| Crystal | Symmetry | Method | Result |
|---|---|---|---|
| BaSrAs | P3m1 | r²SCAN+rVV10 | mean atoms-in-molecules (AIM) basin volume for Ba 46.3 Å3; mean atoms-in-molecules (AIM) basin volume for Sr 47.6 Å3; mean atoms-in-molecules (AIM) basin volume for As 51.7 Å3 |
| Sr2Zn3Si | Fmmm | r²SCAN | mean atoms-in-molecules (AIM) basin volume for Sr 20.3 Å3; mean atoms-in-molecules (AIM) basin volume for Zn 24.9 Å3; mean atoms-in-molecules (AIM) basin volume for Si 31.1 Å3 |
| Ca₅YPd₆ | Cmmm | r²SCAN | mean atoms-in-molecules (AIM) basin volume for Ca 13.6 Å3; mean atoms-in-molecules (AIM) basin volume for Y 15.3 Å3; mean atoms-in-molecules (AIM) basin volume for Pd 29.2 Å3 |
| Er₆Cu₁₆Al₇ | Fm-3m | r²SCAN | mean atoms-in-molecules (AIM) basin volume for Er 17.0 Å3; mean atoms-in-molecules (AIM) basin volume for Cu 17.2 Å3; mean atoms-in-molecules (AIM) basin volume for Al 10.2 Å3 |
| Ca₃SiH₂ | Cmcm | r²SCAN | mean atoms-in-molecules (AIM) basin volume for Ca 15.3 Å3; mean atoms-in-molecules (AIM) basin volume for Si 53.8 Å3; mean atoms-in-molecules (AIM) basin volume for H 10.9 Å3 |
| Mg₄Sn₅ | I4/mmm | r²SCAN | mean atoms-in-molecules (AIM) basin volume for Mg 8.8 Å3; mean atoms-in-molecules (AIM) basin volume for Sn 36.5 Å3 |
| chalcopyrite-type zinc tin antimonide | - | r²SCAN+rVV10 | mean atoms-in-molecules (AIM) basin volume for Zn 18.9 Å3; mean atoms-in-molecules (AIM) basin volume for Sn 30.2 Å3; mean atoms-in-molecules (AIM) basin volume for Sb 37.6 Å3 |
| ordered SrMg₀.₅Zn₁.₅Pd₂ | P-4m2 | r²SCAN | mean atoms-in-molecules (AIM) basin volume for Sr 18.9 Å3; mean atoms-in-molecules (AIM) basin volume for Mg 7.1 Å3; mean atoms-in-molecules (AIM) basin volume for Pd 26.1 Å3; mean atoms-in-molecules (AIM) basin volume for Zn 17.1 Å3 |
| TiSnSe4 | C2/m | r²SCAN+rVV10 | mean atoms-in-molecules (AIM) basin volume for Ti 9.8 Å3; mean atoms-in-molecules (AIM) basin volume for Sn 16.5 Å3; mean atoms-in-molecules (AIM) basin volume for Se 30.0 Å3 |
| La2CrTaN5 | P21 | r²SCAN | mean atoms-in-molecules (AIM) basin volume for La 18.0 Å3; mean atoms-in-molecules (AIM) basin volume for Cr 8.4 Å3; mean atoms-in-molecules (AIM) basin volume for Ta 10.5 Å3; mean atoms-in-molecules (AIM) basin volume for N 13.8 Å3 |
| K₃IBr₆ | P2₁/c | r²SCAN+rVV10 | mean atoms-in-molecules (AIM) basin volume for K 22.7 Å3; mean atoms-in-molecules (AIM) basin volume for I 31.4 Å3; mean atoms-in-molecules (AIM) basin volume for Br 42.7 Å3 |
| Sr₂Ir₂In | C2/c | r²SCAN | mean atoms-in-molecules (AIM) basin volume for Sr 19.4 Å3; mean atoms-in-molecules (AIM) basin volume for Ir 30.3 Å3; mean atoms-in-molecules (AIM) basin volume for In 25.1 Å3 |